Calculated properties

At the RPBE level, interstitial P (Pᵢ) diffusion in hexagonal Co (#194) (ferromagnetic, at the highest saddle for diffusion in three dimensions, P next to 9 Co) shows a closest P-Co contact of 1.96 Å, a d(P–nearest ideal Co site) of 1.45 Å and a phosphorus hopping distance of 2.03 Å.